{"compound": "bare Re(0001)", "system": "ordered monolayer of the thiol C6H6S (R-SH → RS* + ½ H2, R = phenyl), 3.81 molecules per nm², 2 per cell", "method": "optB88-vdW on rev-vdW-DF2 geometries", "remark": "this kind of calculation missed its lab check; such changes were mostly too negative; noisy by about 0.05 eV; a ring has leant over, and binds through its carbons", "change in work function on coating [eV]": -1.59}
{"compound": "amorphous In-Ga-Zn oxide (In:Ga:Zn = 1:2:1)", "system": "Ga atom (bonded to 5 O; 2.91 Å from the defect) at interstitial H (charge -1; as a hydroxyl; nearest metals Zn at 2.5 Å, Zn at 2.5 Å, Ga at 2.6 Å, Ga at 2.6 Å and Ga at 2.9 Å)", "method": "r²SCAN", "remark": "not checked against measurements; a learned potential made the glass; metals trap two of the electrons, and in HSE06 such forms are almost never as stable as charge +1; includes a lasting rearrangement of the glass; without the cell's charged background, about 0.2 eV higher per unit of positive charge; with the core hole its sign may differ", "initial-state Ga 1s binding-energy shift (relative to its element's mean in the defect-free film) [eV]": 0.30, "initial-state Ga 1s binding-energy shift (relative to the same atom without the defect) [eV]": 0.28}
{"compound": "isolated Co adatom on Mo(110) whose top layer contains Pb at a fraction of 1/4", "method": "transition-state theory on r2SCAN+rVV10", "remark": "not checked against measurements; the adatom is metastable, as it's lower once it enters or rearranges the surface; the added element's arrangement is assumed", "rate per path of hopping in the easiest direction (25 °C) [s⁻¹]": 0.00018, "rate per path of hopping in the easiest direction (100 °C) [s⁻¹]": 0.34, "rate per path of hopping in the easiest direction (250 °C) [s⁻¹]": 1900, "rate per path of hopping in the easiest direction (400 °C) [s⁻¹]": 220000}
{"compound": "ordered Hf0.5Zr0.5O2", "space_group": "#7", "system": "F–Ta defect pair (F_O–Ta_Hf), polar orthorhombic phase, Hf and Zr in alternate (001) planes, charge -2, on the O site with 2 Hf at 2.13 to 2.25 Å and 2 Zr at 2.13 to 2.26 Å, atom: Hf with 6 O at 2.05 to 2.21 Å and 1 F at 2.18 Å, 2.2 Å from the defect", "method": "r2SCAN ΔSCF", "remark": "such values missed their lab check, which had only other elements; the frozen core may make Hf's shifts 10 to 20% too large; less sure, as charge may have moved towards the hole", "core-level Hf 4f binding-energy shift (relative to the perfect crystal) [eV]": -0.28, "final-state (screening) part of the Hf 4f shift (relative to the perfect crystal) [eV]": -0.15}
{"compound": "transition state of the gas-phase abstraction Rh(EtCp)(CO)2 + NH2 → Rh(cyclo[C(CH2CH2)CHCHCHCH])(CO)2 + NH3", "system": "on the doublet surface", "method": "ωB97X-D3(BJ)", "magnitude of the imaginary frequency [cm-1]": 1843, "total Hirshfeld charge on the first reactant's atoms [e]": 0.06, "net spin population on the first reactant's atoms": 0.49}
{"compound": "2H-AlN", "system": "Y–vacancy defect pair (Y_Al–V_Al), charge -2, spin 1/2, about Cs symmetry, nucleus: N with 4 Al at 1.88 to 1.91 Å, 2.88 Å from the atom with the most spin, mean of 2 alike", "method": "HSE06", "isotropic ¹⁴N hyperfine coupling a [MHz]": 3.61, "axial ¹⁴N hyperfine coupling b (A∥ = a + 2b) [MHz]": 1.76, "quadrupole coupling eQVzz/h of ¹⁴N [MHz]": -0.07, "net spin on the atom (in its Voronoi cell) [electrons]": 0.029, "net s spin on the atom (in its PAW sphere) [electrons]": 0.002, "net p spin on the atom (in its PAW sphere) [electrons]": 0.021}
{"compound": "OH-terminated α-cristobalite SiO2(101) with 4.9 OH nm⁻² as single silanols", "system": "reaction O-Sn(iPr)(NMe2)2* + NH3 → O-Sn(iPr)(NH2)(NMe2)* + HNMe2 (co-reactant's ligand exchange; following O-H* + Sn(iPr)(NMe2)3 → O-Sn(iPr)(NMe2)2* + HNMe2; the grafted Sn is bonded to one O of the surface), lateral cell size 1.63 nm²", "method": "r2SCAN+rVV10", "remark": "the saddle covers only part of the step", "Sn-N distance at the transition state (a bond that the reaction forms) [Å]": 2.13, "H-O distance at the transition state (a bond that the reaction forms) [Å]": 1.23, "H-N distance at the transition state (a bond that the reaction forms) [Å]": 1.04, "N-H distance at the transition state (a bond that the reaction breaks) [Å]": 1.25, "O-H distance at the transition state (a bond that the reaction breaks) [Å]": 1.79, "Sn-N distance at the transition state (a bond that the reaction breaks) [Å]": 2.57}
{"compound": "amorphous HfO2 with 6.7 OH groups/nm²", "system": "surface Hf atom (bonded to 6 O, and to O of the adsorbate; 3.1 Å below the adsorbate-free surface's top heavy atom) beside intact adsorbed SOCl2, 0.84 nm⁻² coverage", "method": "r2SCAN ΔSCF on r2SCAN+rVV10 geometries", "remark": "its lab check passed, but had no case like this; one small patch, and a learned potential made the glass; its calibration, in a metal, may not carry over; at best metastable, as a reacted form is lower; less sure for a transition metal in a compound", "core-level Hf 4f7/2 binding energy (from the vacuum level of the adsorbate-free surface, calibrated to one measured line) [eV]": 20.94}